At the r2SCAN level, Ti3La2O9 (space group P63/m) shows a me* of 12.00 m_0.
According to r2SCAN+rVV10, YLaO2I2 (space group P4mm) has a me* of 1.10 m_0.